Calculated properties

We ran DFT (LDA) on Al2GaTl2N5 [I-4m2] (lattice parameters set to In2GaAl2N5 values) (remark: doubtful: the gap is so narrow that the bands may be crossed or inverted) and found that its calculated min. direct gap is 0.085 eV. We ran SCAN+rVV10 on BeHgCd2Te4 [Cm] and found that its calculated min. direct gap is 0.694 eV.